r²SCAN gives Al substituting for Si in Fe5B2Si in Fmmm (1 in 4) (remark: doubtful: it includes the strain energy of another functional's geometry) a ΔE_sub of 0.81 eV.

v2-sregTM predicts that the (110) surface of ordered Zr0.2Ti0.8Fe in P4/mmm, tetragonal (8.4-Å-thick slab) has a work function φ of 4.50 eV.

HSEsol gives NaAuC2 in P4/mmm, tetragonal a calculated electronic band gap of 1.96 eV.

r²SCAN gives the (101) surface of CuAl5 in P4/mmm, tetragonal (13.6-Å-thick slab) a mean distance to the closest neighbouring atom of 2.649 Å, a distance between the top and bottom atomic planes of the slab of 12.65 Å and a separation of the closest pair of atoms of 2.488 Å.

r²SCAN predicts that the (010) surface of Al2B2N3As in Cm, monoclinic (6.6-Å-thick slab) has a mean distance to the closest neighbouring atom of 1.605 Å, a distance between the top and bottom atomic planes of the slab of 6.104 Å and a separation of the closest pair of atoms of 1.352 Å.

HISS gives an Al substitutional on In (Al(In)) in BaCu2InS4 in I-42m, tetragonal (1 out of 4) a near-Fermi-level density of states (DOS, window half-width ≈ 0.4 eV) of 0.281 states/eV per atom.

r²SCAN predicts that the (100) surface of CaNiPN in P4/nmm, tetragonal (5.4-Å-thick slab) has a near-Fermi-level density of states (DOS, window half-width ≈ 0.2 eV) of 0.331 states/eV per atom.

LDA predicts that Rh3Co7 in Amm2, orthorhombic has a near-Fermi-level density of states (DOS, window half-width ≈ 0.2 eV) of 1.275 states/eV per atom, a spin polarisation of the electronic states near the Fermi level of -9.13 % and a largest single-site spin moment (m_max) of 1.700 Bohr magnetons.

r²SCAN gives CuZrP2 in P4/nmm, tetragonal a unit-cell parameter a of 3.593 Å, a c of 9.338 Å, a volumetric mass density of 5.969 g/cm3, a mean distance to the closest neighbouring atom of 2.517 Å and a separation of the closest pair of atoms of 2.408 Å.

HSE06 gives neutral antisite Rh on the Sn sublattice (Rh(Sn)) in RhPtPdSn in Pmmm, orthorhombic (supercell of 32 atoms) a near-Fermi-level density of states (DOS, window half-width ≈ 0.4 eV) of 0.689 states/eV per atom.

r²SCAN+D3(BJ)-ATM predicts that the (11-20) surface of MgYPt4Al2 in R-3m, rhombohedral (8.6-Å-thick slab) has a near-Fermi-level density of states (DOS, window half-width ≈ 0.2 eV) of 0.397 states/eV per atom.

HSE06 gives the (11-20) surface of Ti4ZnGeC2 in P-6m2, hexagonal (7.6-Å-thick slab) a calculated electronic band gap of 0.00 eV.

r²SCAN+rVV10 gives the neutral Si vacancy (V(Si)) (site 4 of 7) in ordered Ge1.5Si3.5C in Cm, monoclinic (supercell of 36 atoms) a near-Fermi-level density of states (DOS, window half-width ≈ 0.4 eV) of 0.163 states/eV per atom.

WC gives a (10-10)-oriented slab of BaSr2Au6 (thickness ≈ 7 Å, indexed as {11-20} in the underlying hexagonal cell) a near-Fermi-level density of states (DOS, window half-width ≈ 0.2 eV) of 0.265 states/eV per atom.

r²SCAN predicts that the (101) surface of Sr2BiF2 in I4/mmm, tetragonal (3.9-Å-thick slab) has a near-Fermi-level density of states (DOS, window half-width ≈ 0.2 eV) of 0.385 states/eV per atom.

LDA gives PdPt3Se8 in R-3 (remark: doubtful: differences from other cells or methods may come from unequal k-meshes, smearings or other settings) a bulk modulus K of 132 GPa.